DFT results

triclinic C16H11AgN4O3 (space group P-1) by r2SCAN+rVV10 => nearest neighbours (C–H) 1.08 Å, nearest neighbours (C–N) 1.15 Å, nearest neighbours (C–C) 1.22 Å, nearest neighbours (O–N) 1.25 Å, nearest neighbours (Ag–N) 2.15 Å
tetragonal Mg4Cu (space group I4/m) by r²SCAN => nearest neighbours (Mg–Cu) 2.72 Å
TlPdScCl6 (space group P312) by r2SCAN+rVV10 => nearest neighbours (Sc–Cl) 2.49 Å, nearest neighbours (Pd–Cl) 2.52 Å, nearest neighbours (Tl–Cl) 3.13 Å
triclinic C8H5ClN4 (space group P-1) by r2SCAN+rVV10 => nearest neighbours (C–H) 1.08 Å, nearest neighbours (C–N) 1.32 Å, nearest neighbours (C–C) 1.39 Å, nearest neighbours (C–Cl) 1.73 Å
orthorhombic SrIrAs2 (space group Cmcm) by r²SCAN => nearest neighbours (Ir–As) 2.43 Å, nearest neighbours (Sr–As) 3.25 Å
ScHfCo2Al4 (space group Amm2) by r²SCAN => nearest neighbours (Co–Al) 2.41 Å, nearest neighbours (Hf–Co) 2.58 Å, nearest neighbours (Sc–Co) 2.58 Å
orthorhombic Am2(CO3)2(C2O4)·2H2O (space group Amm2) by r²SCAN => nearest neighbours (H–O) 0.97 Å, nearest neighbours (C–O) 1.25 Å, nearest neighbours (Am–O) 2.47 Å
cubic Nb6PtCu (space group Pm-3) by r²SCAN => nearest neighbours (Nb–Nb) 2.56 Å, nearest neighbours (Nb–Pt) 2.87 Å, nearest neighbours (Nb–Cu) 2.88 Å